DFT results

zircon-type ZrSiO$_{4}$, vacancy–vacancy complex (V$_{O}$–V$_{O}$), lowest formation energy configuration for each q / r2SCAN (remark: not checked against measurements) / Ω$_{rel}$ at q = 0 -3.9 Å^3 / dE_f/dε for biaxial strain in the (001) plane, tension positive, q = 0 14 meV/% / strain derivative of the defect formation energy for uniaxial stress along [100] (tensile strain positive), charge state 0, minimum over defect orientations 6 meV/% / strain derivative of the defect formation energy for uniaxial stress along [100] (tensile strain positive), charge state 0, maximum over defect orientations 8 meV/%
α-quartz SiO2 [P3221], C on O's site next to interstitial F, in its lowest form at each charge / HSE06 (remark: not checked against measurements) / relaxation volume in charge state -1 with the Fermi level at the valence band maximum 19.7 Å^3 / relaxation volume in charge state -1 with the Fermi level at the conduction band minimum 2.8 Å^3 / dΔE_f/dε for (001) in-plane biaxial strain (positive in tension), q = -1, ε$_{F}$ = 0 at the VBM -90 meV/% / rate of change of the formation energy with uniaxial-stress tensile strain along [100], q = -1, Fermi energy at the valence band edge, lowest value over orientations -65 meV/% / strain coefficient of the formation energy (tension positive) for uniaxial loading along [100] with free lateral relaxation, most positive over orientations, charge -1, Fermi level at E$_{V}$ -21 meV/%